GGA-PBEsol gives tetragonal InBP2 (P-4m2) (+4.5% biaxial strain parallel to (001), zero out-of-plane strain) a density of states within about 0.2 eV of the Fermi level of 0.070 states/eV per atom, an energy relative to the unstrained cell of 43.36 meV/atom and a mean in-plane stress, positive in tension of 8.244 GPa.

GGA-PBE predicts that orthorhombic Ca2MgPdCd (Imm2) has a density of states within about 0.2 eV of the Fermi level of 0.602 states/eV per atom.

DFT-LDA predicts that monoclinic W3HfSi5 (Cm) has a density of states within about 0.2 eV of the Fermi level of 0.376 states/eV per atom.

GGA-PBEsol gives tetragonal Sr2RuSnO6 (I4/m) (uniaxial strain ε = +4.5% along [110]) a density of states within about 0.2 eV of the Fermi level of 0.425 states/eV per atom, a spin polarisation near the Fermi level of -99.31 %, a largest spin moment on one atom of 1.387 μB, an energy relative to the unstrained cell of 15.07 meV/atom and a uniaxial stress, positive in tension of 8.452 GPa.

TPSS predicts that ScAuGe (P63mc) (at 15 GPa) (remark: doubtful) has a density of states within about 0.2 eV of the Fermi level of 0.228 states/eV per atom.

RPBE gives tetragonal MnFeCo2Ni4 (P-4m2) (same cell size and shape as MnFeNi4Pt2) a density of states within about 0.2 eV of the Fermi level of 0.949 states/eV per atom, a spin polarisation near the Fermi level of -59.73 % and a largest spin moment on one atom of 3.516 μB.

GGA-PBE predicts that rock-salt LaAs (remark: doubtful) has a density of states within about 0.2 eV of the Fermi level of 0.101 states/eV per atom.

GGA-PBEsol gives cubic TbAg2Ga (Fm-3m) (-2.4% axial strain along [001] at fixed cross-section) a density of states within about 0.2 eV of the Fermi level of 1.952 states/eV per atom, a mean Fermi velocity of 1.295 10⁵ m/s, a spin polarisation near the Fermi level of -82.79 %, a largest spin moment on one atom of 5.768 μB, an energy relative to the unstrained cell of 3.684 meV/atom and a uniaxial stress, positive in tension of -2.583 GPa.

r²SCAN gives Hg5Al3 (C2) (remark: doubtful) a density of states within about 0.2 eV of the Fermi level of 0.304 states/eV per atom.

PBE+D3(BJ) gives monoclinic NiSbTe4 (P2/m) (uniaxial strain ε = -1.6% along [100]) a density of states within about 0.2 eV of the Fermi level of 0.593 states/eV per atom.

rSCAN predicts that hexagonal MoReSe4 (P-6m2) has a density of states within about 0.2 eV of the Fermi level of 0.605 states/eV per atom.

GGA-PBE gives SrRuO3 (Imma) a density of states within about 0.2 eV of the Fermi level of 0.390 states/eV per atom, a spin polarisation near the Fermi level of -52.37 % and an energy relative to the Cmcm structure of -39.26 meV/atom.

AM05 gives tetragonal ordered Sr0.5Ca0.5WS3 (P4/mmm) (remark: doubtful) a density of states within about 0.2 eV of the Fermi level of 0.319 states/eV per atom.

DFT-LDA predicts that TiTaC2 (P4/mmm) has a density of states within about 0.2 eV of the Fermi level of 0.305 states/eV per atom and a mean Fermi velocity of 6.799 10⁵ m/s.

RPBE gives rhombohedral Au2InSnSb2 (R3m) (uniaxial strain ε = +1.5% along [0001]) a density of states within about 0.2 eV of the Fermi level of 0.458 states/eV per atom.

GGA-PBE gives monoclinic Ru2Co2CuAl3 (P2/m) ((001) in-plane biaxial strain of -1.5%) a density of states within about 0.2 eV of the Fermi level of 0.934 states/eV per atom, an energy relative to the unstrained cell of 4.545 meV/atom and a mean in-plane stress, positive in tension of -3.853 GPa.

RPBE predicts that hexagonal SiAl2 (P6222) has a density of states within about 0.2 eV of the Fermi level of 0.417 states/eV per atom.

rSCAN gives trigonal HfTiVN3 (P3m1) (at 16 GPa) a density of states within about 0.2 eV of the Fermi level of 0.456 states/eV per atom.

rev-vdW-DF2 predicts that HfSnS3Se (Cm) (+2% biaxial strain in the (001) plane, other dimensions held) (remark: doubtful) has a density of states within about 0.2 eV of the Fermi level of 0.152 states/eV per atom.

rev-vdW-DF2 predicts that tetragonal Bi2CoNiO6 (P4mm) (uniaxial strain ε = +1% along [001]) has a density of states within about 0.2 eV of the Fermi level of 0.465 states/eV per atom, a spin polarisation near the Fermi level of -39.97 %, a largest spin moment on one atom of 0.750 μB, an energy relative to the unstrained cell of 0.247 meV/atom and a uniaxial stress, positive in tension of 0.807 GPa.

r²SCAN gives rhombohedral AuInTeSe (R3m) a density of states within about 0.2 eV of the Fermi level of 0.527 states/eV per atom and a mean Fermi velocity of 6.208 10⁵ m/s.

GGA-PBE gives Heusler MnCo2Si (Fm-3m) a density of states within about 0.2 eV of the Fermi level of 0.316 states/eV per atom, a mean Fermi velocity of 4.998 10⁵ m/s, a spin polarisation near the Fermi level of 99.86 % and a largest spin moment on one atom of 2.906 μB. In experiments on it, the ordered moment is 3.6 μB (L21, for Mn).

GGA-PBEsol gives ZrV3N4 (Cmmm) (remark: not the ground state) a density of states within about 0.2 eV of the Fermi level of 0.709 states/eV per atom, a spin polarisation near the Fermi level of 28.34 % and a largest spin moment on one atom of 0.690 μB.

r²SCAN gives InBAsSb (Pmm2) (remark: doubtful) a density of states within about 0.2 eV of the Fermi level of 0.236 states/eV per atom.

r²SCAN predicts that trigonal TiCoNiSi6 (P3m1) (uniaxial strain ε = +2% along [11-20]) has a density of states within about 0.2 eV of the Fermi level of 0.242 states/eV per atom.

r2SCAN+D3(BJ) predicts that tetragonal Mg4PbP2Sb2 (P4/mmm) (same cell size and shape as Mg4PbP2As2) has a density of states within about 0.2 eV of the Fermi level of 0.519 states/eV per atom.

GGA-PBE gives monoclinic ordered K0.5Na0.5Co2Se2 (C2/m) (+1.5% biaxial strain parallel to (001), zero out-of-plane strain) a density of states within about 0.2 eV of the Fermi level of 0.785 states/eV per atom, a spin polarisation near the Fermi level of 30.35 %, a largest spin moment on one atom of 1.005 μB, an energy relative to the unstrained cell of 2.285 meV/atom and a mean in-plane stress, positive in tension of 1.395 GPa.

r²SCAN gives Mn3AlC (Pm-3m) a density of states within about 0.2 eV of the Fermi level of 0.719 states/eV per atom, a spin polarisation near the Fermi level of -53.13 % and a largest spin moment on one atom of 2.264 μB. In the lab, it shows an ordered moment of 1.25 μB (perovskite type, for Mn).

r²SCAN gives tetragonal LiSc2Ga2 (P4/mbm) a density of states within about 0.2 eV of the Fermi level of 0.686 states/eV per atom.

GGA-PBE gives monoclinic HfWTi2C4 (C2/m) (under +3.6% shear between [100] and [010]) a density of states within about 0.2 eV of the Fermi level of 0.306 states/eV per atom, an energy relative to the unstrained cell of 9.641 meV/atom and a shear stress of 7.967 GPa.

GGA-PBE gives cubic NaBaNbBiO6 (F-43m) (at 16 GPa) a density of states within about 0.2 eV of the Fermi level of 0.164 states/eV per atom.

PBE+D3(BJ) predicts that hexagonal AuLi (P63/mmc) has a density of states within about 0.2 eV of the Fermi level of 0.243 states/eV per atom and a mean Fermi velocity of 7.922 10⁵ m/s.